Computed values

Task: estimate the GGA-PBEsol result for the (11-20) surface of CdInPSe [R3m] (8.4 Å film).
Answer: electron affinity (EA) 4.17 eV

Q: What does GGA-PBEsol give for cubic BaAu4Bi [F-43m, No. 216] (remark: doubtful)?
A: The D(E) averaged from about 0.4 eV below to about 0.4 eV above EF is 0.328 states/eV per atom.

Task: estimate the r2SCAN+D3(BJ) result for F substituting for O in Bi3Se3O [P63/m] (1 in 4).
Answer: ΔE_sub -0.14 eV

Q: What does vdW-DF3-opt2 give for tetragonal AgIn2Sn2 [I4mm, No. 107] (remark: doubtful: it includes the strain energy of another functional's geometry)?
A: The ΔHf is 0.02 eV atom⁻¹.

Task: estimate the r²SCAN result for TiSn3S7Se [R3m].
Answer: unit cell dimension a 7.450 Å and unit-cell parameter c 17.47 Å

Task: estimate the HSE result for the (11-20) surface of RbSbTe2 [R3m] (6.7 Å film).
Answer: computed electronic band gap 1.23 eV

Q: What does MACE-MPA-0 (machine-learned potential) give for a Pb dopant on an Al site in orthorhombic ZnGa8Al2 [Cmmm, No. 65] (1 out of 6) (remark: doubtful: the cells may differ in a second way, such as a distortion that only some of them made, so their differences needn't come from the stated change)?
A: The ΔE_sub is 0.14 eV.

Q: What does rev-vdW-DF2 give for a neutral C-on-Ge antisite (site 3 of 6) in Ge6Si5C3 [Cm] (28-atom cell)?
A: The D(E) averaged from about 0.4 eV below to about 0.4 eV above EF is 0.059 states/eV per atom.

Task: estimate the HSE result for tetragonal Ti4VPd3(110) surface [P4/mmm, No. 123] (8.1-Å-thick slab).
Answer: computed electronic band gap 0.00 eV

Task: estimate the DFT-LDA result for Si substituting for P (site 4 of 8) in TlP5 [Pmc21] (1 in 20).
Answer: computed largest energy gap near the Fermi level 0.243 eV and computed occupied-unoccupied gap 0.000 eV

Task: estimate the BEEF-vdW result for a (010) thin film of Au3In5Sn (film thickness ~14 Å, {110}-oriented with respect to the parent cubic axes, Sb in place of the outermost In) (remark: doubtful).
Answer: D(E) averaged from about 0.2 eV below to about 0.2 eV above EF 0.372 states/eV per atom

Q: What does r2SCAN+D3(BJ) give for O substituting for N in VNCl4 [P-1] (1 in 6)?
A: The net spin magnetization integrated over the cell is 1 Bohr magnetons.